First-principles data

[DFT (r2SCAN)] cubic ZrCuAuIn in No. 216: wavelength (dip in reflectance) = 610 nm, reflectance (dip in reflectance) = 45 %